Simulation summary

Q: What does LDA give for AlN constrained to the flat-layered hexagonal structure with Sc (16.7% of total cations) progressively filling consecutive cation layers stacked along [0001] (Al40Sc8N48 supercell, zero stress) (remark: not checked against measurements)?
A: The relative energy with respect to the wurtzite phase is 101.8 meV per formula unit.

Task: estimate the HSE06 on r2SCAN+rVV10 geometries result for rs-Ga0.75Sc0.25N with 2.08 cation% In (zero external stress, random alloy modelled by one Ga35Sc12InN48 SQS) (remark: the same calculation in r2SCAN+rVV10 missed its lab check).
Answer: relative energy with respect to the wurtzite phase 534.1 meV per formula unit

Q: What does HSE06 on r2SCAN+rVV10 geometries give for sphalerite-type Al0.67Sc0.33N with Ge occupying 12.5% of the cation sublattice and compensating vacancies occupying 4.17% of it (zero external stress, random alloy modelled by one Al24Sc16Ge6N48 SQS) (remark: not checked against measurements)?
A: The relative energy with respect to the wurtzite phase is 102.2 meV per formula unit.

Task: estimate the LDA result for (Mg, Hf)-codoped GaN in the rocksalt structure (16.7% and 16.7% of cation sites, respectively) (zero external stress, random alloy modelled by one Ga32Mg8Hf8N48 SQS) (remark: the same calculation in r2SCAN+rVV10 missed its lab check).
Answer: relative energy with respect to the wurtzite phase 369.4 meV per formula unit

Task: estimate the r2SCAN+rVV10 result for planar-constrained hexagonal h-ZnO with 33.3% of the cations replaced by Ca (zero external stress, random alloy modelled by one Zn32Ca16O48 SQS) (remark: not checked against measurements).
Answer: relative energy with respect to the wurtzite phase 51.4 meV per formula unit

Q: What does r2SCAN give for sphalerite-type Al0.75Sc0.25N with Ge occupying 18.8% of the cation sublattice and compensating vacancies occupying 6.25% of it (zero external stress, random alloy modelled by one Al24Sc12Ge9N48 SQS) (remark: not checked against measurements)?
A: The relative energy with respect to the wurtzite phase is 65.3 meV per formula unit.

Q: What does r2SCAN+rVV10 give for ZB GaN containing 16.7% zinc and 16.7% hafnium (cation basis) (zero external stress, random alloy modelled by one Ga32Zn8Hf8N48 SQS) (remark: not checked against measurements)?
A: The relative energy with respect to the wurtzite phase is 10.3 meV per formula unit.

Q: What does LDA give for calcium-doped cubic rocksalt AlN (18.8% of cation sites) with a compensating nitrogen deficiency of 6.25% of the N sites (zero external stress, random alloy modelled by one Al39Ca9N45 SQS) (remark: the same calculation in r2SCAN+rVV10 missed its lab check)?
A: The relative energy with respect to the wurtzite phase is 181.0 meV per formula unit.

Q: What does PBEsol give for ZB Al0.67Sc0.33N containing 2.08% magnesium and 2.08% hafnium (cation basis) (zero external stress, random alloy modelled by one Al30Sc16HfMgN48 SQS) (remark: not checked against measurements)?
A: The relative energy with respect to the wurtzite phase is 112.4 meV per formula unit.

Task: estimate the r2SCAN result for rs-Al0.75Sc0.25N with 8.33 cation% B (zero external stress, random alloy modelled by one Al32Sc12B4N48 SQS) (remark: the same calculation in r2SCAN+rVV10 missed its lab check).
Answer: relative energy with respect to the wurtzite phase 215.9 meV per formula unit

Q: What does r2SCAN give for (Mg, Si)-codoped AlN in the rocksalt structure (4.17% and 4.17% of cation sites, respectively) (zero external stress, random alloy modelled by one Al44Mg2Si2N48 SQS) (remark: the same calculation in r2SCAN+rVV10 missed its lab check)?
A: The relative energy with respect to the wurtzite phase is 357.6 meV per formula unit.

Q: What does PBEsol give for layered hexagonal (held flat) GaN with Lu on 8.33% of the cation sites (stress-free, one quasi-random Ga44Lu4N48 cell) (remark: not checked against measurements)?
A: The relative energy with respect to the wurtzite phase is 393.8 meV per formula unit.

Task: estimate the HSE06 on r2SCAN+rVV10 geometries result for planar-constrained hexagonal h-GaN with 8.33% of the cations replaced by Gd (zero external stress, random alloy modelled by one Ga44Gd4N48 SQS) (remark: not checked against measurements).
Answer: relative energy with respect to the wurtzite phase 424.7 meV per formula unit

Q: What does PBEsol give for cubic (zinc blende) AlN with 4.17% cation substitution by Be and 4.17% anion substitution by O (zero external stress, random alloy modelled by one Al46Be2N46O2 SQS) (remark: not checked against measurements)?
A: The relative energy with respect to the wurtzite phase is 44.6 meV per formula unit.

Q: What does PBEsol give for zinc blende AlN with Sc on 41.7% of the cation sites (stress-free, one quasi-random Al28Sc20N48 cell) (remark: not checked against measurements)?
A: The relative energy with respect to the wurtzite phase is 60.8 meV per formula unit.

Task: estimate the PBEsol result for rs-Al0.67Sc0.33N with 4.17 cation% B (zero external stress, random alloy modelled by one Al30Sc16B2N48 SQS) (remark: the same calculation in r2SCAN+rVV10 missed its lab check).
Answer: relative energy with respect to the wurtzite phase 43.7 meV per formula unit

Q: What does r2SCAN+rVV10 give for planar-constrained hexagonal h-GaN with 12.5% of the cations replaced by B (zero external stress, random alloy modelled by one Ga42B6N48 SQS) (remark: not checked against measurements)?
A: The relative energy with respect to the wurtzite phase is 414.0 meV per formula unit.

Task: estimate the LDA result for planar-constrained hexagonal h-GaN with 33.3% of the cations replaced by Er (zero external stress, random alloy modelled by one Ga32Er16N48 SQS) (remark: not checked against measurements).
Answer: relative energy with respect to the wurtzite phase 233.4 meV per formula unit

Task: estimate the LDA result for planar-constrained hexagonal h-GaN with 4.17% of the cations replaced by Y (zero external stress, random alloy modelled by one Ga46Y2N48 SQS) (remark: not checked against measurements).
Answer: relative energy with respect to the wurtzite phase 448.0 meV per formula unit

Q: What does PBEsol give for rs-Al0.67Sc0.33N with 16.7 cation% Ga (zero external stress, random alloy modelled by one Al24Sc16Ga8N48 SQS) (remark: the same calculation in r2SCAN+rVV10 missed its lab check)?
A: The relative energy with respect to the wurtzite phase is 111.8 meV per formula unit.

Task: estimate the r2SCAN result for (Mg, Hf) co-doped layered hexagonal AlN with 25% Mg and 25% Hf on the cation sites, layers held flat (zero external stress, random alloy modelled by one Al24Mg12Hf12N48 SQS) (remark: not checked against measurements).
Answer: relative energy with respect to the wurtzite phase 39.1 meV per formula unit

Task: estimate the r2SCAN result for planar-constrained hexagonal h-GaN with 25% of the cations replaced by Gd (zero external stress, random alloy modelled by one Ga36Gd12N48 SQS) (remark: not checked against measurements).
Answer: relative energy with respect to the wurtzite phase 340.5 meV per formula unit

Task: estimate the PBEsol result for planar-constrained hexagonal h-GaN with 33.3% of the cations replaced by Gd (zero external stress, random alloy modelled by one Ga32Gd16N48 SQS) (remark: not checked against measurements).
Answer: relative energy with respect to the wurtzite phase 252.4 meV per formula unit

Q: What does r2SCAN give for sphalerite-type AlN with Ge occupying 12.5% of the cation sublattice and compensating vacancies occupying 4.17% of it (zero external stress, random alloy modelled by one Al40Ge6N48 SQS) (remark: not checked against measurements)?
A: The relative energy with respect to the wurtzite phase is 49.4 meV per formula unit.